Computed values

| compound | symmetry | case | functional | result |
|---|---|---|---|---|
| InGa3Se2S2 | #156 | at 3 GPa | PBE+D4 | me* 0.13 m_e |
| antiperovskite Sc3InB | - | at 6 GPa | AM05 | density of electronic states g(E) within roughly 0.2 eV on either side of the Fermi level 1.096 states/eV per atom |